Simulation summary

r2SCAN ΔSCF on r2SCAN+rVV10 geometries gives an N atom (in a molecule with no bond to the surface; bonded to 2 C and Hf; one of 4 alike) of intact adsorbed Hf(NEtMe)4 on α-cristobalite SiO2(101) with 4.9 single silanols per nm² (coverage 0.61 per nm²) (remark: not checked against measurements; at best metastable, as a reacted form is lower) a core-level N 1s binding-energy shift (relative to N bonded to 2 C and Hf in gaseous Hf(NEtMe)4) of 0.21 eV.
PBEsol ΔSCF on r2SCAN+rVV10 geometries gives an N atom (in C6H14N; bonded to 2 C, and to Ti of the surface) of the adsorbed product of the step SiH3* → SiH2* + H* (earlier: SiH3(NiPr2) dissociates at its bond to NiPr2) on clean anatase TiO2(101) (adsorbate coverage of 0.86 per nm²) (remark: not checked against measurements; the product may have lower forms) a core-level N 1s binding-energy shift (relative to N bonded to 2 C and Si in gaseous SiH3(NiPr2)) of -0.97 eV.
PBEsol ΔSCF on r2SCAN+rVV10 geometries gives an N atom (bonded to H, C and Si) of intact adsorbed SiH2(NHtBu)2 on non-crystalline InGaZnO4 carrying 6.9 OH per nm² of surface (adsorbate coverage of 0.43 per nm²) (remark: not checked against measurements; one small patch, and a learned potential made the glass; the surface is metastable, as it has a lower form; a bond of the surface opens) a core-level N 1s binding-energy shift (relative to N bonded to H, C and Si in gaseous SiH2(NHtBu)2) of -1.11 eV.
HSE06 ΔSCF gives an N atom (bonded to 1 H at 1.01 Å, 1 Al at 1.90 Å and 2 Ga at 1.95 Å; bonded to the added H; 1.5 Å into the Al0.25Ga0.75N from the interface at the metal face (0001) of Al0.25Ga0.75N) at interstitial H (charge +1; 1.4 Å into the Al0.25Ga0.75N from the interface at the metal face (0001) of Al0.25Ga0.75N) in a stack of Al0.25Ga0.75N/Si3N4 heterostructure formed on the polar surfaces of Al0.25Ga0.75N (remark: atoms' shifts narrowly missed their lab check; one small model of the interface) a core-level N 1s binding-energy shift (relative to the mean line inside the Al0.25Ga0.75N without the defect) of 1.20 eV.
r2SCAN ΔSCF on r2SCAN+rVV10 geometries predicts that an N atom (in C10H24N3W; bonded to C and W, and to Ti of the surface) of the adsorbed product of the step W(NtBu)2(NMe2)2 → W(NtBu)2(NMe2)* + NMe2* on pristine TiN (100) facet (adsorbate coverage of 0.86 per nm²) (remark: not checked against measurements; the product may have lower forms) has a core-level N 1s binding-energy shift (relative to N bonded to C and W in gaseous W(NtBu)2(NMe2)2, after adding the adsorbate-free surface's work function) of -1.88 eV, an initial-state part of the N 1s shift (relative to N bonded to C and W in gaseous W(NtBu)2(NMe2)2, after adding the adsorbate-free surface's work function) of 0.24 eV and a final-state (screening) part of the N 1s shift (relative to N bonded to C and W in gaseous W(NtBu)2(NMe2)2, after adding the adsorbate-free surface's work function) of -2.12 eV.
PBEsol ΔSCF on r2SCAN+rVV10 geometries predicts that an N atom (in C9H24N3Zr; bonded to 2 C and Zr; one of 2 alike) of reacted Zr(NEtMe)4 (split into C9H24N3Zr (on Mo and O) and C3H8N (on Mo)) on Mo(110), with half a layer of O in threefold hollows (2×1) (coverage 0.55 per nm²) (remark: not checked against measurements; other products may be lower) has a core-level N 1s binding-energy shift (relative to N bonded to 2 C and Zr in gaseous Zr(NEtMe)4, after adding the adsorbate-free surface's work function) of 0.07 eV.
PBEsol ΔSCF on HSE06 geometries gives an N atom (bonded to 1 H at 1.01 Å and 2 Si at 1.69 to 1.73 Å; 3.2 Å from the defect's centre; 5.0 Å into the amorphous Si3N4 from the other interface) at an N vacancy (charge 0; spin moment 1 μB; 4.2 Å into the amorphous Si3N4 from the interface) in a stack of Si3N4 on Si(111) (remark: atoms' shifts narrowly missed their lab check; one small model of the interface; the mean of any spin-split line; atoms move off their sites) a core-level N 1s binding-energy shift (relative to the mean line inside the amorphous Si3N4 without the defect) of 0.01 eV.
r2SCAN ΔSCF on HSE06 geometries predicts that an N atom (bonded to 1 Si at 1.78 Å and 3 Ga at 2.00 to 2.01 Å; bonded to the added Si; 1.5 Å into the GaN from the interface at the Ga face (0001) of GaN) at a Ga dangling bond (backed by three N) with Si in place of the Ga (charge +1; spin moment 1 μB; 1.0 Å into the GaN from the interface at the Ga face (0001) of GaN) in a stack of Al2SiO5 on GaN(0001) (remark: atoms' shifts narrowly missed their lab check; one small model of the interface; the mean of any spin-split line) has a core-level N 1s binding-energy shift (relative to the mean line inside the GaN without the defect) of 0.96 eV.
PBEsol ΔSCF on HSE06 geometries predicts that an N atom (bonded to 4 Ga at 1.93 to 1.97 Å; 3.2 Å from the defect's centre; 6.2 Å into the GaN from the interface at the N face (000-1) of GaN) at an N vacancy (charge +1; 6.2 Å into the GaN from the interface at the N face (000-1) of GaN) in a stack of fully strained Al0.25Ga0.75N on (0001) GaN (remark: atoms' shifts narrowly missed their lab check; one small model of the interface; the alloy is an ordered stand-in) has a core-level N 1s binding-energy shift (relative to the mean line inside the GaN without the defect) of 0.36 eV, an initial-state part of the N 1s shift (relative to the mean line inside the GaN without the defect) of 0.45 eV and a final-state (screening) part of the N 1s shift (relative to the mean line inside the GaN without the defect) of -0.09 eV.
PBEsol ΔSCF on HSE06 geometries predicts that an N atom (bonded to 3 Si at 1.71 to 1.83 Å; 4.8 Å from the defect's centre; 5.3 Å into the amorphous Si3N4 from the interface at the N face (000-1) of GaN) at an N vacancy (charge -1; 5.1 Å into the amorphous Si3N4 from the interface at the Ga face (0001) of GaN) in a stack of Si3N4 on the polar faces of GaN (remark: atoms' shifts narrowly missed their lab check; one small model of the interface; includes a wider rearrangement of the stack; atoms move off their sites; a lower structure may be missing; includes this model's interface dipole) has a core-level N 1s binding-energy shift (relative to the mean line inside the GaN without the defect) of -0.35 eV, an initial-state part of the N 1s shift (relative to the mean line inside the GaN without the defect) of -1.12 eV and a final-state (screening) part of the N 1s shift (relative to the mean line inside the GaN without the defect) of 0.77 eV.
r2SCAN ΔSCF gives the N_P-P_In complex in zinc blende indium(III) phosphide [F-43m] (charge 0, atom: N with 3 In at 2.12 Å, part of the defect) (remark: such values missed their lab check; one k-point can split like atoms by about 0.3 eV) a core-level N 1s binding-energy shift (relative to N on P's site at charge 0) of -1.30 eV, an initial-state part of the N 1s shift (relative to N on P's site at charge 0) of -1.37 eV and a final-state (screening) part of the N 1s shift (relative to N on P's site at charge 0) of 0.07 eV.
RPBE ΔSCF on r2SCAN+rVV10 geometries predicts that an N atom (bonded to 2 C and Si, and to Ir of the surface) of intact adsorbed SiH3(NMe2) on (2×2)-O_fcc/Ir(111) at θ_O = 0.25 (adsorbate coverage of 0.98 per nm²) (remark: not checked against measurements; at best metastable, as a reacted form is lower) has a core-level N 1s binding-energy shift (relative to N bonded to 2 C and Si in gaseous SiH3(NMe2), after adding the adsorbate-free surface's work function) of 0.33 eV.
HSE06 ΔSCF on r2SCAN+rVV10 geometries predicts that an N atom (in C6H17HfN2O; bonded to 2 C and Hf; one of 2 alike) of the adsorbed product of the step O-Hf(NEtMe)3* + H2O → O-Hf(NEtMe)2(OH)* + HNEtMe (earlier: Hf(NEtMe)4 binds at O-H and loses NEtMe as HNEtMe) on non-crystalline HfO2 carrying 6.7 OH per nm² of surface (adsorbate coverage of 0.84 per nm²) (remark: not checked against measurements; one small patch, and a learned potential made the glass; the product may have lower forms) has a core-level N 1s binding-energy shift (relative to N bonded to 2 C and Hf in gaseous Hf(NEtMe)4) of -1.07 eV.
r2SCAN ΔSCF predicts that the Be_B-V_N complex in hexagonal boron nitride (at the measured lattice, charge -2, atom: N with 2 B at 1.40 to 1.41 Å and 1 Be at 1.60 Å, 1.6 Å from the defect) (remark: such values missed their lab check) has a core-level N 1s binding-energy shift (relative to the perfect crystal) of -3.28 eV, an initial-state part of the N 1s shift (relative to the perfect crystal) of -3.14 eV and a final-state (screening) part of the N 1s shift (relative to the perfect crystal) of -0.14 eV.
RPBE ΔSCF on r2SCAN+rVV10 geometries predicts that an N atom (bonded to 2 C and Ta; N-C 1.45 to 1.46 Å, N-Ta 1.98 Å) of intact adsorbed Ta(NMe2)5 on clean CoSi2(111) with the surface stacking sequence Si/Co/Si (adsorbate coverage of 0.91 per nm²) (remark: not checked against measurements; at best metastable, as a reacted form is lower; the hole is probably overscreened in this small cell; a charge-transfer final state, so the main line may lie higher) has a core-level N 1s binding-energy shift (relative to N bonded to 2 C and Ta in gaseous Ta(NMe2)5, a mean over 5 such atoms, after adding the adsorbate-free surface's work function) of 1.45 eV.
PBEsol ΔSCF on r2SCAN+rVV10 geometries predicts that an N atom (in H8NSi3; bonded to 3 Si, and to Cu of the surface) of reacted trisilylamine (split into H8NSi3 (on Cu) and H (on Cu)) on pristine Cu(100) (adsorbate coverage of 0.99 per nm²) (remark: not checked against measurements; other products may be lower) has a core-level N 1s binding-energy shift (relative to N bonded to 3 Si in gaseous SiH3(NSi2H6), after adding the adsorbate-free surface's work function) of -1.34 eV.
HSE06 ΔSCF gives an N atom (bonded to 3 Ga at 1.90 to 1.92 Å and 1 Hf at 2.61 Å; 0.0 Å from the defect's centre; 0.9 Å into the GaN from the interface at the N face (000-1) of GaN) at an N dangling bond (backed by three Ga) (charge -1; 0.9 Å into the GaN from the interface at the N face (000-1) of GaN) in a stack of HfO2 on GaN(0001) (remark: atoms' shifts narrowly missed their lab check; one small model of the interface) a core-level N 1s binding-energy shift (relative to the mean line inside the GaN without the defect) of -1.09 eV.
PBEsol ΔSCF on r2SCAN geometries gives the Hf_Si-Hf_Si complex in beta-silicon nitride [P63/m] (charge 0, atom: N with 1 Si at 1.67 Å and 2 Hf at 1.98 Å, 2.0 Å from the defect) (remark: such values missed their lab check) a core-level N 1s binding-energy shift (relative to the same site in the perfect crystal) of -1.16 eV and a core-level N 1s binding-energy shift (relative to the mean over N's sites in the perfect crystal) of -1.06 eV.
HSE06 ΔSCF on r2SCAN+rVV10 geometries predicts that an N atom (bonded to N) of intact adsorbed N2O on hydroxyl-covered monoclinic ZrO2(-111) with a bridging OH density of 4.5 × 10¹⁴ cm⁻² (adsorbate coverage of 0.75 per nm²) (remark: not checked against measurements; less sure, as electrons probably drifted into a level that the hole pulls down) has a core-level N 1s binding-energy shift (relative to N bonded to N in gaseous N2O) of -1.40 eV.
HSE06 ΔSCF gives an N atom (bonded to 1 Al at 1.79 Å and 2 Ga at 1.84 to 1.85 Å; 0.0 Å from the defect's centre; 1.0 Å into the Al0.25Ga0.75N from the interface at the N face (000-1) of Al0.25Ga0.75N) at an N dangling bond (backed by two Ga and one Al) (charge -1; 1.0 Å into the Al0.25Ga0.75N from the interface at the N face (000-1) of Al0.25Ga0.75N) in a stack of Al0.25Ga0.75N/SiO2 heterostructure formed on the polar surfaces of Al0.25Ga0.75N (remark: atoms' shifts narrowly missed their lab check; one small model of the interface) a core-level N 1s binding-energy shift (relative to the same atom without the defect) of -2.89 eV.
HSE06 ΔSCF on r2SCAN geometries gives the C_Si-N_C complex in 4H-silicon carbide [P63mc] (4H polytype, charge -1, on the Si site with 4 C at 1.88 to 1.89 Å and the C site with 4 Si at 1.88 to 1.90 Å, atom: N with 3 Si at 1.77 Å, part of the defect) (remark: such values missed their lab check) a core-level N 1s binding-energy shift (relative to N on C's site at charge +1) of -2.40 eV.
r2SCAN ΔSCF on r2SCAN+rVV10 geometries gives an N atom (in CH6AlN2; bonded to 2 H and N; accepting an H bond from N) of the adsorbed product of the step N-AlMe2* + N2H4 → N-AlMe(NHNH2)* + CH4 (earlier: AlMe3 monomer binds at N-H and loses Me as CH4) on (NH2 + H)/AlN(10-10) (one Al-NH2 bond per top Al, one N-H bond per top N) (adsorbate coverage of 1.08 per nm²) (remark: not checked against measurements; the product may have lower forms) a core-level N 1s binding-energy shift (relative to N bonded to 2 H and N in gaseous N2H4) of -1.84 eV, an initial-state part of the N 1s shift (relative to N bonded to 2 H and N in gaseous N2H4) of -0.20 eV and a final-state (screening) part of the N 1s shift (relative to N bonded to 2 H and N in gaseous N2H4) of -1.64 eV.
r2SCAN ΔSCF on r2SCAN+rVV10 geometries gives an N atom (bonded to 2 C and Ta; N-C 1.45 to 1.46 Å, N-Ta 2.05 Å) of intact adsorbed Ta(NMe2)5 on pristine (010) facet of Pnma NiSi (smallest lattice constant b) (adsorbate coverage of 0.44 per nm²) (remark: not checked against measurements; the thin slab distorts; the surface is metastable, as it has a lower form; at best metastable, as a reacted form is lower; a charge-transfer final state, so the main line may lie higher) a core-level N 1s binding-energy shift (relative to N bonded to 2 C and Ta in gaseous Ta(NMe2)5, a mean over 5 such atoms, after adding the adsorbate-free surface's work function) of 0.66 eV and a final-state (screening) part of the N 1s shift (relative to N bonded to 2 C and Ta in gaseous Ta(NMe2)5, a mean over 5 such atoms, after adding the adsorbate-free surface's work function) of -1.72 eV.
r2SCAN ΔSCF on r2SCAN+rVV10 geometries gives an N atom (bonded to 2 C and Hf; one of 3 alike) of intact adsorbed Hf(NMe2)4 on Si0.5Ge0.5(100), with OH on each dimer's Si and H on its Ge, on alternate sides of the row (coverage 0.82 per nm²) (remark: not checked against measurements; one random arrangement of the alloy; at best metastable, as a reacted form is lower) a core-level N 1s binding-energy shift (relative to N bonded to 2 C and Hf in gaseous Hf(NMe2)4) of -0.60 eV, an initial-state part of the N 1s shift (relative to N bonded to 2 C and Hf in gaseous Hf(NMe2)4) of 0.45 eV and a final-state (screening) part of the N 1s shift (relative to N bonded to 2 C and Hf in gaseous Hf(NMe2)4) of -1.05 eV.
r2SCAN ΔSCF gives an N atom (bonded to 1 Ta at 1.90 Å and 2 Hf at 2.19 Å; 0.1 Å from the defect's centre; 1.9 Å into the amorphous HfO2 from the electrode's outer plane) at an O vacancy (2.0 Å into the amorphous HfO2 from the electrode's outer plane) in a stack of a-HfO2 between two TaN(001) contacts (4.8 extra O/nm²) (remark: atoms' shifts narrowly missed their lab check; one small model of the interface; the stack has a lower, rebuilt form; includes a wider rearrangement of the stack; atoms move off their sites) a core-level N 1s binding-energy shift (relative to the same atom without the defect) of -1.40 eV.
r2SCAN ΔSCF on r2SCAN+rVV10 geometries predicts that an N atom (in a molecule with no bond to the surface; bonded to 2 C and Si; accepting an H bond from O) of intact adsorbed SiMe3(NMe2) on α-Al2O3 (0001) (hydroxylated, bridging OH: 15.3 nm⁻²) (adsorbate coverage of 0.73 per nm²) (remark: not checked against measurements) has a core-level N 1s binding-energy shift (relative to N bonded to 2 C and Si in gaseous SiMe3(NMe2)) of -0.51 eV, an initial-state part of the N 1s shift (relative to N bonded to 2 C and Si in gaseous SiMe3(NMe2)) of 0.37 eV and a final-state (screening) part of the N 1s shift (relative to N bonded to 2 C and Si in gaseous SiMe3(NMe2)) of -0.88 eV.
PBEsol ΔSCF on r2SCAN geometries predicts that the F_N-Sc_Ga complex in wurtzite gallium(III) nitride [P63mc] (charge 0, atom: N with 3 Ga at 1.91 to 1.95 Å and 1 Sc at 2.09 Å, 2.1 Å from the defect) (remark: such values missed their lab check) has a core-level N 1s binding-energy shift (relative to the perfect crystal) of -0.44 eV.
r2SCAN ΔSCF on HSE06 geometries gives an N atom (bonded to 3 Si at 1.72 to 1.76 Å; 3.4 Å from the defect's centre; 3.9 Å into the amorphous Si4O5N2 from the interface) at an N dangling bond (backed by two Si) with added F (charge 0; 3.7 Å into the amorphous Si4O5N2 from the interface) in a stack of Si4O5N2/Si(001) (remark: atoms' shifts narrowly missed their lab check; one small model of the interface) a core-level N 1s binding-energy shift (relative to the mean line inside the amorphous Si4O5N2 without the defect) of 0.14 eV.
r2SCAN ΔSCF on HSE06 geometries gives an N atom (bonded to 4 Ga at 1.93 to 1.97 Å; 3.9 Å from the defect's centre; 1.4 Å into the GaN from the interface at the Ga face (0001) of GaN) at an O vacancy with added 2 F (charge 0; 0.9 Å into the amorphous SiO2 from the interface at the Ga face (0001) of GaN) in a stack of GaN/SiO2 heterostructure formed on the polar surfaces of GaN (remark: atoms' shifts narrowly missed their lab check; one small model of the interface) a core-level N 1s binding-energy shift (relative to the same atom without the defect) of -0.29 eV.
PBEsol ΔSCF on r2SCAN+rVV10 geometries gives an N atom (bonded to 2 C and Hf, and to La of the surface; one of 3 alike) of intact adsorbed Hf(NMe2)4 on clean hexagonal La2O3(0001) (adsorbate coverage of 0.83 per nm²) (remark: not checked against measurements; a little less sure, as it converged slowly) a core-level N 1s binding-energy shift (relative to N bonded to 2 C and Hf in gaseous Hf(NMe2)4) of -0.59 eV.